GaCl2Br in C2/m, at 3 GPa by HSE06+D3 → atomic volume 26 Å3/atom
Al₄P₃Sb in Amm2, +2% uniaxial strain parallel to [100] by GFN1-xTB (tight binding) → atomic volume 22 Å3/atom
Cr₃Si in Pm3̄n, (111) in-plane biaxial strain of -3% by BLYP → average DOS within approximately ±0.2 eV of the Fermi level 0.712 states/eV per atom, E(ε) − E(0) 29.93 meV per atom, average in-plane normal stress (+ tensile, − compressive) -14.29 GPa
Ca2InGaN2 in P4mm by PET-OMat-S (machine-learned potential) → elastic constant C44 52.36 GPa, polycrystalline Poisson's ratio ν (Hill average) 0.229, longitudinal wave speed cL in a polycrystal 5.433 km s⁻¹, transverse sound velocity vt of the polycrystalline aggregate 3.223 km s⁻¹, Debye temperature derived from elastic moduli 409.3 K
Hf₃PtS₃Se₅ in P3m1 by B3LYP → calculated min. direct gap 1.997 eV
TaWMo₂N₄ in P3̄m1, at p = 3 GPa by r2SCAN+SOC → average DOS within approximately ±0.2 eV of the Fermi level 0.321 states/eV per atom
CdMg2OTe2 in C222 by HSE06 hybrid DFT (remark: without LO-TO splitting) → highest Γ-point phonon frequency 348 cm⁻¹
Mg₄TeSe₃ in Pm3̄m, (111) in-plane biaxial strain of -1% by PBEsol+D3(BJ)-ATM → atomic volume 21 Å3/atom
GeSi₃ in P3m1, (0001) in-plane biaxial strain of -2.4% by r2SCAN meta-GGA → calculated min. direct gap 1.333 eV
FrBiBr₆ in R3̄, (112̄0) in-plane biaxial strain of +0.75% by HSE06 hybrid DFT → calculated band-gap energy 1.2 eV
TaPt2Se4Te2 in C2/m by optPBE-vdW → atomic volume 26 Å3/atom
HfMo₂C₃ in P3̄m1 by SevenNet-l3i5 (machine-learned potential) (remark: without LO-TO splitting) → highest Γ-point phonon frequency 615 cm⁻¹